DFT results

HgVF6 (R-3)
functional: hybrid DFT (HSE06)
calculated Eg (direct): 3.23 eV
calculated electronic band gap Eg with SOC included: 3.19 eV